crystal, system, method, remark, activation energy from the adsorbed state [eV], saddle-point energy relative to the separated reactants [eV], ΔE‡_rev (adsorbed products) [eV], overall kinetic barrier for reaction and desorption (largest cumulative climb between any state and a later one) [eV]
SiO2(101) surface (α-cristobalite) bearing 4.9 OH/nm² as single silanols, "reaction O-WCl4* + AlEt3 → O-WEtCl3* + AlEt2Cl (ligand swap with a co-reactant; following O-H* + WCl5 → O-WCl4* + HCl; the grafted W is bonded to one O and one OH of the surface), 1.63 nm² slab cell", rev-vdW-DF2//r²SCAN+rVV10, not checked against measurements; a lower path may exist, 0.16, -0.98, 0.81, 1.04